First-principles data

Compound  Space group  Method  Result
Na<sub>5</sub>SnTe  No. 194  r²SCAN  atomic volume 31.9 Å^3/atom
NbSe2I2  P-1  HSE  calculated bandgap energy 1.78 eV